DFT results

Ca2ZnN2 (I4/mmm, No. 139), (001) in-plane biaxial strain of +2.4%, no out-of-plane cell relaxation; GLLB-SC; electron band mass: 0.44 m_0